NbTaLi2O6 [R-3], under uniaxial strain of -1% in the [11-20] direction by DFT-PBEsol => volume 10.5 Å³/atom